Calculated properties

With r²SCAN, we obtain for an O atom (neighbours Ga at 1.87 Å (which has 4 O), Zn at 1.97 Å (2 O), Zn at 1.99 Å (4 O), Zn at 2.17 Å (4 O); 2.87 Å from the defect) at an O vacancy (charge +1; the missing O was bonded to 1 Ga and 2 Zn; nearest metals Zn at 1.5 Å, Ga at 2.0 Å, Zn at 2.8 Å, Ga at 3.0 Å and Zn at 3.1 Å) in amorphous oxide of Ga and Zn in the atomic ratio 2:1 (remark: a learned potential made the glass; this form is never the stable one in HSE06) a net s spin on the atom (in its PAW sphere) of 0.007 electrons and a net p spin on the atom (in its PAW sphere) of 0.055 electrons. With LAK on r²SCAN geometries, we obtain for a Ga atom (neighbours O at 1.81, 1.85 and 1.88 Å; nearest metal Ga at 2.99 Å; 1.68 Å from the defect) with the most spin in its sphere at an O vacancy (charge +1; the missing O was bonded to 1 In and 2 Ga; nearest metals Ga at 1.6 Å, Ga at 1.7 Å, In at 2.6 Å, Ga at 3.3 Å and In at 3.7 Å) in amorphous oxide of In and Ga in the atomic ratio 1:5 (remark: a learned potential made the glass; this form is never the stable one in HSE06) a net s spin on the atom (in its PAW sphere) of 0.097 electrons, a net p spin on the atom (in its PAW sphere) of 0.108 electrons and a net d spin on the atom (in its PAW sphere) of 0.004 electrons. Calculations on a Ga atom (neighbours O at 1.83, 1.86, 1.87 and 2.16 Å; nearest metal Zn at 2.70 Å; 1.83 Å from the defect) at an O vacancy (charge +1; the missing O was bonded to 1 Ga and 2 Zn; nearest metals Zn at 1.8 Å, Ga at 1.8 Å, Zn at 2.3 Å, Zn at 2.6 Å and Zn at 3.2 Å) in amorphous form of InGaZnO4 with HSE06 on r²SCAN geometries (remark: a learned potential made the glass; it may ionize in a larger cell; this form is never the stable one in HSE06) yield a net s spin on the atom (in its PAW sphere) of 0.042 electrons, a net p spin on the atom (in its PAW sphere) of 0.052 electrons and a net d spin on the atom (in its PAW sphere) of 0.013 electrons. With r²SCAN, we obtain for an In atom (neighbours O at 2.03, 2.05, 2.14, 2.16 and 2.46 Å; nearest metal Zn at 2.90 Å; 4.42 Å from the defect) at an O vacancy (charge +1; the missing O was bonded to 2 In, 1 Ga and 1 Zn; nearest metals Ga at 1.8 Å, Zn at 2.0 Å, In at 2.5 Å, In at 3.0 Å and Ga at 3.5 Å) in In-Ga-Zn oxide (amorphous, 5:1:3 metal atomic ratio) (remark: a learned potential made the glass; this form is never the stable one in HSE06) a net s spin on the atom (in its PAW sphere) of -0.001 electrons, a net p spin on the atom (in its PAW sphere) of -0.001 electrons and a net d spin on the atom (in its PAW sphere) of 0.000 electrons. With r²SCAN, we obtain for a Ga atom (neighbours O at 1.83, 1.86, 1.89 and 1.98 Å; H at 2.11 Å; nearest metal Ga at 3.08 Å; 2.11 Å from the defect) at interstitial H (charge 0; as H on metal; nearest metals Ga at 2.1 Å, Ga at 2.5 Å, In at 2.5 Å, Ga at 2.6 Å and Ga at 3.1 Å) in amorphous oxide of In and Ga in the atomic ratio 1:2 (remark: a learned potential made the glass; this form is never the stable one in HSE06) a net s spin on the atom (in its PAW sphere) of -0.007 electrons, a net p spin on the atom (in its PAW sphere) of -0.004 electrons and a net d spin on the atom (in its PAW sphere) of 0.009 electrons. With LAK on r²SCAN geometries, we obtain for an In atom (neighbours O at 2.09, 2.11, 2.11, 2.14 and 2.22 Å; nearest metal Zn at 3.15 Å; 2.44 Å from the defect) at an O vacancy (charge +1; the missing O was bonded to 2 In, 1 Ga and 1 Zn; nearest metals In at 2.4 Å, In at 2.4 Å, Zn at 2.5 Å, Ga at 2.7 Å and Ga at 3.2 Å) in In-Ga-Zn oxide (amorphous, 2:1:3 metal atomic ratio) (remark: a learned potential made the glass; it may ionize in a larger cell; this form is never the stable one in HSE06) a net s spin on the atom (in its PAW sphere) of 0.006 electrons, a net p spin on the atom (in its PAW sphere) of 0.004 electrons and a net d spin on the atom (in its PAW sphere) of 0.001 electrons. With HSE06 on r²SCAN geometries, we obtain for an In atom (neighbours O at 2.09, 2.13, 2.14, 2.18, 2.25 and 2.50 Å; nearest metal Ga at 3.04 Å; 3.87 Å from the defect) at an O vacancy (charge +1; the missing O was bonded to 1 In and 2 Ga; nearest metals Ga at 1.8 Å, Ga at 2.1 Å, In at 2.3 Å, In at 3.1 Å and In at 3.5 Å) in amorphous oxide of In and Ga in the atomic ratio 2:1 (remark: a learned potential made the glass; it may ionize in a larger cell; this form is never the stable one in HSE06) a net s spin on the atom (in its PAW sphere) of 0.002 electrons, a net p spin on the atom (in its PAW sphere) of -0.001 electrons and a net d spin on the atom (in its PAW sphere) of 0.000 electrons. Calculations on a Ga atom (neighbours O at 1.82, 1.86, 1.87 and 1.95 Å; nearest metal Ga at 2.98 Å; 4.5 Å from the defect) at an O vacancy holding one H (charge 0; as H on metal; the missing O was bonded to 3 Ga; nearest metals Ga at 1.5 Å, Ga at 1.8 Å, Ga at 2.1 Å, Ga at 3.2 Å and Ga at 3.7 Å) in amorphous oxide of Ga and Zn in the atomic ratio 5:1 with LAK on r²SCAN geometries (remark: a learned potential made the glass; this form is never the stable one in HSE06) yield a net s spin on the atom (in its PAW sphere) of 0.003 electrons, a net p spin on the atom (in its PAW sphere) of 0.003 electrons and a net d spin on the atom (in its PAW sphere) of 0.001 electrons. With r²SCAN, we obtain for an H atom (neighbours Zn at 1.69 Å (which has 4 O), In at 2.04 Å (4 O); nearest O at 2.35 and 2.56 Å) at interstitial H (charge 0; as H on metal; nearest metals Zn at 1.7 Å, In at 2.0 Å, Zn at 3.1 Å, In at 3.2 Å and Ga at 3.3 Å) in In-Ga-Zn oxide (amorphous, 2:1:2 metal atomic ratio) (remark: a learned potential made the glass; the structure isn't a minimum in HSE06; this form is never the stable one in HSE06) a net s spin on the atom (in its PAW sphere) of 0.138 electrons. With HSE06 on r²SCAN geometries, we obtain for a Zn atom (neighbours O at 1.92, 1.94 and 2.04 Å; nearest metal Ga at 2.62 Å; 4.61 Å from the defect) at an O vacancy holding one H (charge 0; as H on metal; the missing O was bonded to 3 In and 1 Ga; nearest metals In at 1.8 Å, In at 2.4 Å, Ga at 2.5 Å, In at 3.5 Å and In at 3.6 Å) in In-Ga-Zn oxide (amorphous, 2:1:1 metal atomic ratio) (remark: a learned potential made the glass; this form is never the stable one in HSE06) a net s spin on the atom (in its PAW sphere) of 0.064 electrons, a net p spin on the atom (in its PAW sphere) of 0.071 electrons and a net d spin on the atom (in its PAW sphere) of 0.011 electrons. Calculations on a Zn atom (neighbours O at 1.89, 1.94 and 2.02 Å; nearest metal In at 3.04 Å; 1.84 Å from the defect) at an O vacancy (charge +1; the missing O was bonded to 2 In and 2 Zn; nearest metals Zn at 1.8 Å, In at 2.2 Å, In at 2.5 Å, Zn at 2.6 Å and Ga at 3.3 Å) in In-Ga-Zn oxide (amorphous, 1:1:2 metal atomic ratio) with LAK on r²SCAN geometries (remark: a learned potential made the glass; this form is never the stable one in HSE06) yield a net s spin on the atom (in its PAW sphere) of 0.029 electrons, a net p spin on the atom (in its PAW sphere) of 0.036 electrons and a net d spin on the atom (in its PAW sphere) of 0.014 electrons. With HSE06 on r²SCAN geometries, we obtain for a Zn atom (neighbours O at 1.89, 1.90 and 1.95 Å; H at 1.74 Å; nearest metal Zn at 2.70 Å; 1.74 Å from the defect) at interstitial H (charge 0; as H on metal; nearest metals Zn at 1.7 Å, Zn at 1.9 Å, In at 2.1 Å, In at 2.7 Å and Zn at 3.1 Å) in amorphous oxide of In and Zn in the atomic ratio 1:3 (remark: a learned potential made the glass; the structure isn't a minimum in HSE06; this form is never the stable one in HSE06) a net s spin on the atom (in its PAW sphere) of -0.007 electrons, a net p spin on the atom (in its PAW sphere) of 0.019 electrons and a net d spin on the atom (in its PAW sphere) of 0.042 electrons. Calculations on an In atom (neighbours O at 2.06, 2.11, 2.12, 2.28 and 2.37 Å; nearest metal In at 3.20 Å; 2.33 Å from the defect) at an O vacancy (charge +1; the missing O was bonded to 2 In and 1 Ga; nearest metals In at 2.1 Å, In at 2.3 Å, Ga at 3.3 Å, In at 3.4 Å and In at 3.6 Å) in amorphous In-Ga oxide (In:Ga = 1:1) with r²SCAN (remark: a learned potential made the glass; it may ionize in a larger cell; this form is never the stable one in HSE06) yield a net s spin on the atom (in its PAW sphere) of 0.016 electrons, a net p spin on the atom (in its PAW sphere) of 0.005 electrons and a net d spin on the atom (in its PAW sphere) of 0.002 electrons. Calculations on an O atom (neighbours Ga at 1.82 Å (which has 4 O), Ga at 1.82 Å (4 O); H at 1.94 Å; 1.94 Å from the defect) with the most spin in its sphere at interstitial H (charge 0; as H on metal; nearest metals Ga at 1.8 Å, Ga at 2.5 Å, Ga at 2.5 Å, Ga at 2.8 Å and Ga at 3.0 Å) in amorphous form of Ga2O3 with r²SCAN (remark: a learned potential made the glass; this form is never the stable one in HSE06) yield a net s spin on the atom (in its PAW sphere) of 0.009 electrons and a net p spin on the atom (in its PAW sphere) of 0.302 electrons. Calculations on a Zn atom (neighbours O at 1.96, 2.00, 2.04 and 2.06 Å; nearest metal In at 2.77 Å; 1.62 Å from the defect) at an O vacancy (charge +1; the missing O was bonded to 2 In, 1 Ga and 1 Zn; nearest metals Zn at 1.6 Å, In at 1.9 Å, In at 2.4 Å, Ga at 2.6 Å and Ga at 3.7 Å) in In-Ga-Zn oxide (amorphous, 2:3:1 metal atomic ratio) with r²SCAN (remark: a learned potential made the glass; it may ionize in a larger cell; this form is never the stable one in HSE06) yield a net s spin on the atom (in its PAW sphere) of 0.011 electrons, a net p spin on the atom (in its PAW sphere) of 0.009 electrons and a net d spin on the atom (in its PAW sphere) of 0.013 electrons. Calculations on an H atom (neighbours Ga at 1.73 Å (which has 3 O), Zn at 1.84 Å (3 O); nearest O at 2.63 and 2.65 Å) at an O vacancy holding one H (charge 0; as H on metal; the missing O was bonded to 2 Ga and 2 Zn; nearest metals Ga at 1.6 Å, Ga at 1.7 Å, Zn at 2.1 Å, Zn at 2.4 Å and Zn at 2.9 Å) in amorphous oxide of Ga and Zn in the atomic ratio 1:1 with HSE06 on r²SCAN geometries (remark: a learned potential made the glass; this form is never the stable one in HSE06) yield a net s spin on the atom (in its PAW sphere) of 0.065 electrons. Calculations on an In atom (neighbours O at 2.09, 2.10, 2.16, 2.17 and 2.18 Å; nearest metal Zn at 2.94 Å; 3.63 Å from the defect) at interstitial H (charge 0; as H on metal; nearest metals Zn at 1.7 Å, In at 2.5 Å, In at 2.7 Å, Zn at 2.9 Å and In at 3.1 Å) in In-Ga-Zn oxide (amorphous, 4:1:1 metal atomic ratio) with r²SCAN (remark: a learned potential made the glass; the structure isn't a minimum in HSE06; this form is never the stable one in HSE06) yield a net s spin on the atom (in its PAW sphere) of -0.001 electrons, a net p spin on the atom (in its PAW sphere) of -0.001 electrons and a net d spin on the atom (in its PAW sphere) of 0.000 electrons. With r²SCAN, we obtain for an O atom (neighbours Ga at 1.87 Å (which has 4 O), Ga at 1.89 Å (4 O), Zn at 2.01 Å (3 O); 2.61 Å from the defect) at an O vacancy (charge +1; the missing O was bonded to 4 Zn; nearest metals Zn at 1.8 Å, Zn at 2.4 Å, Zn at 2.5 Å, Zn at 2.5 Å and Ga at 3.2 Å) in amorphous Ga-Zn oxide (Ga:Zn = 1:2) (remark: a learned potential made the glass; this form is never the stable one in HSE06) a net s spin on the atom (in its PAW sphere) of 0.009 electrons and a net p spin on the atom (in its PAW sphere) of 0.037 electrons. With HSE06 on r²SCAN geometries, we obtain for an O atom (neighbours Ga at 1.86 Å (which has 4 O), Zn at 2.03 Å (4 O), Zn at 2.06 Å (4 O), Zn at 2.12 Å (4 O); 2.32 Å from the defect) at interstitial H (charge 0; as H on metal; nearest metals Zn at 1.8 Å, Zn at 1.8 Å, Zn at 2.1 Å, Zn at 2.4 Å and Ga at 3.0 Å) in In-Ga-Zn oxide (amorphous, 1:3:6 metal atomic ratio) (remark: a learned potential made the glass; the structure isn't a minimum in HSE06; this form is never the stable one in HSE06) a net s spin on the atom (in its PAW sphere) of 0.005 electrons and a net p spin on the atom (in its PAW sphere) of 0.097 electrons. With r²SCAN, we obtain for an O atom (neighbours Ga at 1.84 Å (which has 4 O), Ga at 1.88 Å (3 O), Ga at 2.18 Å (5 O); 2.96 Å from the defect) at an O vacancy (charge +1; the missing O was bonded to 3 Ga; nearest metals Ga at 1.7 Å, Ga at 1.9 Å, Ga at 2.2 Å, Ga at 3.4 Å and Ga at 3.5 Å) in In-Ga-Zn oxide (amorphous, 1:3:2 metal atomic ratio) (remark: a learned potential made the glass; this form is never the stable one in HSE06) a net s spin on the atom (in its PAW sphere) of 0.005 electrons and a net p spin on the atom (in its PAW sphere) of 0.089 electrons. With r²SCAN, we obtain for a Ga atom (neighbours O at 1.82, 1.89, 1.89, 2.04 and 2.09 Å; nearest metal Zn at 2.84 Å; 2.35 Å from the defect) at interstitial H (charge 0; as H on metal; nearest metals Zn at 1.8 Å, Zn at 2.1 Å, Ga at 2.4 Å, Zn at 2.4 Å and Zn at 2.9 Å) in In-Ga-Zn oxide (amorphous, 1:1:4 metal atomic ratio) (remark: a learned potential made the glass; this form is never the stable one in HSE06) a net s spin on the atom (in its PAW sphere) of -0.003 electrons, a net p spin on the atom (in its PAW sphere) of -0.004 electrons and a net d spin on the atom (in its PAW sphere) of 0.000 electrons. Calculations on an H atom (neighbours Zn at 1.78 Å (which has 4 O); nearest O at 2.09 and 2.16 Å) with the most spin in its sphere at interstitial H (charge 0; as H on metal; nearest metals Zn at 1.8 Å, Ga at 2.6 Å, Zn at 2.8 Å, In at 2.8 Å and In at 3.1 Å) in In-Ga-Zn oxide (amorphous, 4:2:3 metal atomic ratio) with HSE06 on r²SCAN geometries (remark: a learned potential made the glass; the structure isn't a minimum in HSE06; this form is never the stable one in HSE06) yield a net s spin on the atom (in its PAW sphere) of 0.273 electrons. Calculations on a Zn atom (neighbours O at 1.92, 1.95, 2.07 and 2.12 Å; H at 1.79 Å; nearest metal In at 3.12 Å; 1.79 Å from the defect) at interstitial H (charge 0; as H on metal; nearest metals Zn at 1.7 Å, Zn at 1.8 Å, Zn at 3.0 Å, In at 3.6 Å and In at 3.7 Å) in In-Ga-Zn oxide (amorphous, 3:1:2 metal atomic ratio) with r²SCAN (remark: a learned potential made the glass; the structure isn't a minimum in HSE06; this form is never the stable one in HSE06) yield a net s spin on the atom (in its PAW sphere) of -0.015 electrons, a net p spin on the atom (in its PAW sphere) of -0.008 electrons and a net d spin on the atom (in its PAW sphere) of 0.107 electrons. With HSE06 on r²SCAN geometries, we obtain for an In atom (neighbours O at 2.12, 2.16, 2.19, 2.24, 2.25 and 2.27 Å; nearest metal Ga at 3.29 Å; 4.89 Å from the defect) at an O vacancy (charge +1; the missing O was bonded to 2 In and 2 Ga; nearest metals Ga at 1.8 Å, Ga at 2.2 Å, In at 2.5 Å, In at 2.6 Å and In at 3.6 Å) in amorphous oxide of In and Ga in the atomic ratio 3:1 (remark: a learned potential made the glass; it may ionize in a larger cell; this form is never the stable one in HSE06) a net s spin on the atom (in its PAW sphere) of 0.004 electrons, a net p spin on the atom (in its PAW sphere) of 0.002 electrons and a net d spin on the atom (in its PAW sphere) of 0.001 electrons. With LAK on r²SCAN geometries, we obtain for an In atom (neighbours O at 2.07, 2.14, 2.17 and 2.33 Å; nearest metal Zn at 3.01 Å; 2.53 Å from the defect) at an O vacancy (charge +1; the missing O was bonded to 1 In and 3 Zn; nearest metals Zn at 1.9 Å, Zn at 2.5 Å, In at 2.5 Å, Zn at 2.7 Å and Zn at 3.0 Å) in amorphous oxide of In and Zn in the atomic ratio 1:2 (remark: a learned potential made the glass; this form is never the stable one in HSE06) a net s spin on the atom (in its PAW sphere) of 0.061 electrons, a net p spin on the atom (in its PAW sphere) of 0.054 electrons and a net d spin on the atom (in its PAW sphere) of 0.004 electrons. Calculations on an O atom (neighbours Ga at 1.86 Å (which has 3 O), Ga at 1.97 Å (5 O), In at 2.13 Å (5 O); 2.78 Å from the defect) at an O vacancy (charge +1; the missing O was bonded to 2 Ga and 1 Zn; nearest metals Zn at 1.8 Å, Ga at 1.8 Å, Ga at 2.9 Å, Ga at 3.2 Å and Ga at 3.2 Å) in In-Ga-Zn oxide (amorphous, 1:2:1 metal atomic ratio) with r²SCAN (remark: a learned potential made the glass; this form is never the stable one in HSE06) yield a net s spin on the atom (in its PAW sphere) of 0.004 electrons and a net p spin on the atom (in its PAW sphere) of 0.040 electrons. With LAK on r²SCAN geometries, we obtain for an In atom (neighbours O at 2.08, 2.12, 2.13, 2.18 and 2.20 Å; nearest metal Zn at 3.04 Å; 4.82 Å from the defect) at an O vacancy (charge +1; the missing O was bonded to 2 In and 2 Zn; nearest metals In at 2.0 Å, Zn at 2.1 Å, In at 2.2 Å, Zn at 2.6 Å and Ga at 3.6 Å) in In-Ga-Zn oxide (amorphous, 5:1:6 metal atomic ratio) (remark: a learned potential made the glass; this form is never the stable one in HSE06) a net s spin on the atom (in its PAW sphere) of 0.001 electrons, a net p spin on the atom (in its PAW sphere) of 0.001 electrons and a net d spin on the atom (in its PAW sphere) of 0.000 electrons. With r²SCAN, we obtain for an O atom (neighbours Zn at 1.96 Å (which has 4 O), Zn at 1.98 Å (4 O), Zn at 1.98 Å (4 O), Zn at 2.07 Å (4 O); 2.46 Å from the defect) with the most spin in its sphere at interstitial H (charge 0; as H on metal; nearest metals Zn at 1.7 Å, Zn at 1.8 Å, Zn at 3.1 Å, Zn at 3.3 Å and Ga at 3.3 Å) in amorphous oxide of Ga and Zn in the atomic ratio 1:5 (remark: a learned potential made the glass; the structure isn't a minimum in HSE06; this form is never the stable one in HSE06) a net s spin on the atom (in its PAW sphere) of 0.004 electrons and a net p spin on the atom (in its PAW sphere) of 0.147 electrons. With HSE06 on r²SCAN geometries, we obtain for an In atom (neighbours O at 2.14, 2.16, 2.19, 2.22, 2.26 and 2.27 Å; nearest metal In at 3.04 Å; 3.77 Å from the defect) at an O vacancy holding one H (charge 0; as H on metal; the missing O was bonded to 3 In; nearest metals In at 2.0 Å, In at 2.1 Å, In at 2.1 Å, Ga at 3.5 Å and In at 3.8 Å) in In-Ga-Zn oxide (amorphous, 3:1:1 metal atomic ratio) (remark: a learned potential made the glass; it may ionize in a larger cell; this form is never the stable one in HSE06) a net s spin on the atom (in its PAW sphere) of 0.003 electrons, a net p spin on the atom (in its PAW sphere) of 0.001 electrons and a net d spin on the atom (in its PAW sphere) of 0.001 electrons.